First-principles data

Compound, Space group, Theory, Result
Ba4Ga3Si20 clathrate, -, r²SCAN, nearest-neighbour spacing d(Si–Si) 2.33 Å; shortest Ga–Si bond length 2.47 Å; shortest Ba–Si bond length 3.35 Å
Sn3P4, R-3m, r2SCAN+rVV10, nearest-neighbour spacing d(P–P) 2.15 Å; shortest Sn–P bond length 2.65 Å